Calculated properties

| Formula | Symmetry | System | Theory | Remark | Result |
|---|---|---|---|---|---|
| an extra Mg atom in borophosphosilicate glass with three B and two P to 14 Si | - | charge +1, mean over cells' lowest sites | DFT (r2SCAN) | the glass is a bond-switching model; charge or spin leaves the guest in some cells; an electronic state is unsure | q_Bader(Mg) 1.79 e; total magnetization 1 μB |
| palladium silicide (Pd2Si) | P-62m | Mg diffusion via vacancies, Pd-site substitutional–vacancy pair, vacancy also on the Pd site | DFT (r2SCAN) | - | Bader charge on Mg at the saddle point 1.63 e; magnetic moment of Mg at the transition state 0 μB; V_rel (saddle point) 9.0 Å³; shortest Mg–Pd separation in the transition-state geometry 2.71 Å; shortest Mg–Si separation in the transition-state geometry 2.74 Å |
| dinickel silicide (Ni2Si) | Pnma | Mg_Ni center, lowest-energy inequivalent site | DFT (r2SCAN) | - | Mg Bader charge 1.62 e; atomic magnetic moment of magnesium 0 μB; Ω_rel 7.3 Å³; d_min(Mg-Ni) 2.50 Å; d_min(Mg-Si) 2.54 Å |
| interstitial Mg in amorphous Ta39Al14N47 | - | largest-void insertion with ionic relaxation, mean of the per-site values | DFT (r2SCAN) | a learned potential made the glass | QB(Mg) at the TS of the lowest-Ea hop 1.69 e; Mg Bader volume in the transition state for the lowest-barrier migration hop 5.2 Å³; magnetic moment of Mg at the saddle point of the jump with the lowest migration barrier 0 μB; nearest-neighbor distance of Mg at the saddle point of the lowest-barrier hop 2.05 Å |
| rock-salt magnesium oxide | - | V_O-Al_Mg pair, charge +1, atom: Mg with 5 O at 2.08 to 2.12 Å, 2.1 Å from the defect | DFT (r2SCAN) | - | ground-state partial charge on magnesium from Bader analysis 1.64 e; change in Mg Bader charge relative to the perfect crystal -0.03 e |
| rutile TiO2 | P42/mnm | F on O's site next to Mg on Ti's site, charge -1, atom: Mg with 1 F at 2.01 Å and 5 O at 2.02 to 2.04 Å, part of the defect | DFT (r2SCAN) | - | ground-state partial charge on magnesium from Bader analysis 1.69 e |
| Ta4N5 | I4/m | interstitial Mg diffusion | DFT (r2SCAN) | - | Bader charge on Mg in the most stable configuration 1.72 e; μ(Mg) in the lowest-energy state 0 μB; defect-induced volume change upon relaxation, lowest-energy state 4.8 Å³; shortest Mg-N distance in the lowest-energy state 2.13 Å |
| Cl-terminated Si0.5Ge0.5(100)-(2×1) (one Cl per dimer atom) | - | Mg atom (in C5H5Mg; bonded to 5 C, and to 2 Cl of the surface) of reacted MgCp2 (turned into C10H10ClMg (with Cl from the slab, on Cl and Si)), adsorbed at a surface density of 0.82 × 10¹⁴ per cm² | r2SCAN on r2SCAN+rVV10 geometries | one random arrangement of the alloy; other products may be lower | initial-state Bader charge of Mg (no core hole) 1.66 e; QTAIM charge of Mg in the presence of the core hole, including the hole's charge 2.06 e; Bader electron gain ΔN of the adsorbate in response to core ionization (overestimates the transferred charge) 0.27 |
| h-boron nitride | P6_3/mmc | N_B-Mg_B pair, at the measured lattice, charge -1, atom: Mg with 4 N at 1.89 to 2.24 Å, part of the defect | DFT (r2SCAN) | - | ground-state partial charge on magnesium from Bader analysis 1.61 e |